DFT results

Crystal; Symmetry; Functional; Volume per atom [Å³/atom]
Ag2KSbBr8; P-1, #2; r²SCAN+rVV10; 31
WCaB4; Pbam, #55; r²SCAN; 11